DFT results

| Crystal | Symmetry | Case | Functional | Remark | Result |
|---|---|---|---|---|---|
| conversion of adsorbed CH3CH2C(O)CHCHCHCH and adsorbed oxygen into adsorbed CH3CHC(O)CHCHCHCH and adsorbed OH on Ni(111) | - | - | rev-vdW-DF2 | the barrier may be too low, as DFT didn't follow the whole path | C-H distance in the transition state (breaking bond) 1.51 Å; H-O distance in the transition state (forming bond) 1.15 Å; magnitude of the transition state's imaginary frequency (rigid slab) 863 cm-1; net Bader charge on the adsorbate in the transition state -1.56 e; zero-point correction to the forward barrier -0.14 eV |
| perovskite (SrTiO3)_8 containing 4 substitutional Ca at Sr positions | - | one quasi-random cell, (001) film clamped to the lattice of SrRuO3, space group Pm, pseudocubic axes a ≤ b, single domain at 0 K and fixed strain | DFT-LDA | the same calculation in r2SCAN+rVV10 missed its lab check; the perovskite cell's tilts and polarity may come from its cation order; for one orientation of the dopants; the cell is polar, so this may be a frozen ferroelectric's response; omits the quantum motion that keeps real SrTiO3 non-polar | mean static permittivity 94.1; static permittivity normal to the film 81.0; static permittivity along a 40.0; static permittivity along b 161; static permittivity along c 81.0 |
| the gas-phase dissociative ionization e⁻ + PH2(OMe) → PH2 + OCH3⁺ (rearranged) + 2 e⁻ | - | - | CCSD(T)//ωB97X-D3(BJ) | not checked against measurements | thermochemical threshold energy at 0 K 10.52 eV |
| gas-phase reaction e + NbF5(PH3) → NbF4(PH3) + F⁺ + 2e | - | - | PBE0-D3(BJ)//ωB97X-D3(BJ) | not checked against measurements | thermochemical threshold energy at 0 K 22.60 eV |
| amorphous InGaZnO4 (cooled at 270 K/ps) | - | O atom (bonded to 1 Ga and 2 Zn; 3.64 Å from the defect) at interstitial H (charge -1; as a hydroxyl; nearest metals Ga at 2.4 Å, In at 2.6 Å, In at 2.6 Å, Zn at 3.0 Å and Ga at 3.2 Å) | r2SCAN meta-GGA | not checked against measurements; a learned potential made the glass; it may ionize in a larger cell; metals trap two of the electrons, and in HSE06 such forms are almost never as stable as charge +1; includes a lasting rearrangement of the glass; without the cell's charged background, about 0.2 eV higher per unit of positive charge; with the core hole its sign may differ | initial-state O 1s binding-energy shift (relative to its element's mean in the defect-free film) -0.70 eV; initial-state O 1s binding-energy shift (relative to the same atom without the defect) -0.18 eV |
| gas-phase ion-pair formation e⁻ + NHMe → CH3⁺ + NH⁻ + e⁻ | - | parent molecule: methylaminyl radical | B2GP-PLYP-D3(BJ)//ωB97X-D3(BJ) | not checked against measurements | thermochemical threshold energy at 0 K 12.76 eV |
| surface reaction Si3H8_ad → SiH3SiH2SiH2_ad + H_ad on Si-terminated MoSi2(112) (tetragonal phase) in the presence of 12.1 coadsorbed O per nm² | - | 1.24 nm² cell | harmonic transition-state theory on r2SCAN+rVV10//rev-vdW-DF2 | the same calculation in rev-vdW-DF2 missed its lab check on clean surfaces' barriers; the layer has a lower arrangement that the search missed; the surface itself rearranges; may include a further rebuilding of the surface; any barrier to entering the layer is left out; the saddle is mainly another motion than the bond's breaking | log10 of the reaction probability per collision from the gas (300 °C, if the layer doesn't block it) -4.8 |
| hydroxylated α-Al2O3(0001) slab bearing 15.3 bridging OH per square nanometer of surface | - | band of the O-H stretch of OH bonded to two Al (the higher in wavenumber of 2 such; 3 modes per cell) at the reacting site before the step O-H* + SiMe3Cl → O-SiMe3* + HCl, 1.4 nm² cell | r2SCAN+rVV10 | not checked against measurements | infrared intensity (per cell, field normal to the surface) 37 km/mol |
| aqueous Si(OH)3-OSi(OH)3 + HF2⁻ reaction (Si–O cleavage, SiO2 cluster model) | - | 2 further explicit waters, etchant at 1 mol/L, associative path | PBE0-D3(BJ)/SMD//B3LYP-D4 | this method missed its lab check | Gibbs energy of the reactant complex relative to the separated reactants (25 °C) -15.1 kJ/mol; Gibbs energy of the first transition state relative to the separated reactants (Si-F forms, 25 °C) 35.4 kJ/mol; Gibbs energy of the intermediate relative to the separated reactants (adduct, 25 °C) 17.5 kJ/mol; Gibbs energy of the second transition state relative to the separated reactants (Si-O breaks and H transfer, 25 °C) 28.3 kJ/mol; Gibbs energy of the product complex relative to the separated reactants (25 °C) -7.4 kJ/mol |
| rocksalt zirconium nitride | Fm-3m, No. 225 | rhenium incorporated on the zirconium sublattice | RPBE | not checked against measurements | relaxation volume -4.7 Å³; slope of the formation energy with tensile biaxial strain in the (001) plane 108 meV/%; slope of the formation energy with tensile strain under uniaxial stress along [100] 44 meV/% |
| polar orthorhombic (Pca21) HfO2 with In on 6.25% of the cation sites and compensating vacancies on 1.56% of the O sites | - | (001) film at 0% biaxial strain, one quasi-random Hf30In2O63 cell | GGA-PBEsol | not checked against measurements | mean static permittivity (at fixed strain) 22.0; static permittivity normal to the film (at fixed strain) 22.6; mean optical permittivity 5.10; static permittivity along the long axis a (at fixed strain) 19.5; static permittivity along b (at fixed strain) 23.8; static permittivity along the polar axis c (at fixed strain) 22.6 |
| gas-phase reaction Ti(N(CH3)2)4 → TiH(N(CH3)2)3 + CH3NCH2 | - | - | CCSD(T)//PBE0-D3(BJ) | the same calculation in ωB97M-V missed its lab check on main-group barriers | activation enthalpy at 298 K (one step) 194.8 kJ/mol |